Computed values

When the (001) surface of Ti2Ag (I4/mmm) (17.8 Å film) is calculated with LDA, the mean nearest-neighbour (NN) spacing is 2.784 angstrom, the extent of the slab's atomic coordinates along the surface normal is 15.74 angstrom and the shortest interatomic distance is 2.742 angstrom.
When Fe₄Ni (100) (C2/m) (5.7 Å film) is calculated with PBEsol, the mean nearest-neighbour (NN) spacing is 2.374 angstrom, the extent of the slab's atomic coordinates along the surface normal is 4.676 angstrom and the shortest interatomic distance is 2.338 angstrom.
We ran PBE on AuAg (11-20) (P-6m2) (8.7 Å film) and found that its mean nearest-neighbour (NN) spacing is 2.817 angstrom, its extent of the slab's atomic coordinates along the surface normal is 7.242 angstrom and its shortest interatomic distance is 2.748 angstrom.
We ran PBE on GeSiCSn (11-20) (P3m1) (5.6 Å film) and found that its mean nearest-neighbour (NN) spacing is 2.062 angstrom, its extent of the slab's atomic coordinates along the surface normal is 4.721 angstrom and its shortest interatomic distance is 1.776 angstrom.
We ran PBEsol on TiPtSi₂ (100) (Pmn2₁) (4.0 Å film) and found that its mean nearest-neighbour (NN) spacing is 2.448 angstrom, its extent of the slab's atomic coordinates along the surface normal is 2.269 angstrom and its shortest interatomic distance is 2.416 angstrom.
When RuNiGeSi (001) (P2₁) (9.5 Å film) is calculated with PBE, the mean nearest-neighbour (NN) spacing is 2.374 angstrom, the extent of the slab's atomic coordinates along the surface normal is 8.683 angstrom and the shortest interatomic distance is 2.288 angstrom.
When the (11-20) surface of LiCuCl2 (P3m1) (5.8 Å film) is calculated with PBE, the mean nearest-neighbour (NN) spacing is 2.290 angstrom, the extent of the slab's atomic coordinates along the surface normal is 4.244 angstrom and the shortest interatomic distance is 2.263 angstrom.
We ran PBEsol on wurtzite CdSe (10-10) (14.9 Å film) and found that its mean nearest-neighbour (NN) spacing is 2.593 angstrom, its extent of the slab's atomic coordinates along the surface normal is 12.89 angstrom and its shortest interatomic distance is 2.516 angstrom.
We ran PBEsol on the (100) surface of Co3Pd (Imm2) (6.4 Å film) and found that its mean nearest-neighbour (NN) spacing is 2.388 angstrom, its extent of the slab's atomic coordinates along the surface normal is 5.424 angstrom and its shortest interatomic distance is 2.330 angstrom.
When TaInS₂ (11-20) (P-6m2) (6.7 Å film) is calculated with PBE, the mean nearest-neighbour (NN) spacing is 2.527 angstrom, the extent of the slab's atomic coordinates along the surface normal is 5.103 angstrom and the shortest interatomic distance is 2.351 angstrom.
We ran PBEsol on CoNiB₂ (001) (P2₁/m) (16.0 Å film) and found that its mean nearest-neighbour (NN) spacing is 1.924 angstrom, its extent of the slab's atomic coordinates along the surface normal is 14.79 angstrom and its shortest interatomic distance is 1.778 angstrom.
We ran PBE on Pd₂Al (010) (Pnma) (8.2 Å film) and found that its mean nearest-neighbour (NN) spacing is 2.521 angstrom, its extent of the slab's atomic coordinates along the surface normal is 6.132 angstrom and its shortest interatomic distance is 2.485 angstrom.
We ran PBE on Ni₂GeSi (010) (P2₁/m) (5.1 Å film) and found that its mean nearest-neighbour (NN) spacing is 2.282 angstrom, its extent of the slab's atomic coordinates along the surface normal is 3.441 angstrom and its shortest interatomic distance is 2.253 angstrom.
We ran PBEsol on PdNi (10-10) (R-3m) (4.6 Å film) and found that its mean nearest-neighbour (NN) spacing is 2.427 angstrom, its extent of the slab's atomic coordinates along the surface normal is 3.460 angstrom and its shortest interatomic distance is 2.364 angstrom.
When ZnGeN₂ (11-20) (R3m) (8.0 Å film) is calculated with PBEsol, the mean nearest-neighbour (NN) spacing is 1.846 angstrom, the extent of the slab's atomic coordinates along the surface normal is 6.920 angstrom and the shortest interatomic distance is 1.744 angstrom.
We ran rev-vdW-DF2 on a nanosheet of α-SnSe (Pnma) (2 layers) and found that its mean nearest-neighbour (NN) spacing is 2.743 angstrom, its thickness between the outermost atoms is 8.723 angstrom and its mean interlayer spacing ⟨d⟩ is 5.811 angstrom.